Computed values

## ZnHf₂Si (#11), (110) face, 8.9 Å thin film
hybrid DFT (HSE06) results
density of states within about 0.2 eV of the Fermi level: 0.461 states/eV per atom